{"compound": "cubic Ni₂SiO₄", "space_group": "Fd3̄m", "method": "r2SCAN+U", "energy gain ΔE of the spin-spiral (SS) state vs. the lowest collinear state [meV per magnetic atom]": 0.7, "spin-spiral rotation angle per unit length [° per nm]": 349, "modulation period of the spiral spin structure [angstrom]": 10, "departure from collinearity between the closest mutually rotated neighbouring moments in the spiral [degrees]": 70}
{"compound": "Cr3Ti2S6", "space_group": "R-3", "method": "DFT (r2SCAN)", "energy gain ΔE of the spin-spiral (SS) state vs. the lowest collinear state [meV per magnetic atom]": 0.0, "spin-spiral rotation angle per unit length [° per nm]": 0, "departure from collinearity between the closest mutually rotated neighbouring moments in the spiral [degrees]": 0.00, "fractional lowering of the spin-twist energy by competing exchange [%]": 20}
{"compound": "MnRuSi", "space_group": "P-62m", "method": "DFT (r2SCAN)", "energy gain ΔE of the spin-spiral (SS) state vs. the lowest collinear state [meV per magnetic atom]": 0.0, "spin-spiral rotation angle per unit length [° per nm]": 0, "departure from collinearity between the closest mutually rotated neighbouring moments in the spiral [degrees]": 0.00, "fractional lowering of the spin-twist energy by competing exchange [%]": 45}
{"compound": "orthorhombic MgRu₂O₆ (magnesium ruthenium oxide)", "space_group": "Pbcn", "method": "r2SCAN+rVV10", "energy gain ΔE of the spin-spiral (SS) state vs. the lowest collinear state [meV per magnetic atom]": 0.0, "spin-spiral rotation angle per unit length [° per nm]": 0, "departure from collinearity between the closest mutually rotated neighbouring moments in the spiral [degrees]": 0.00, "fractional lowering of the spin-twist energy by competing exchange [%]": 45}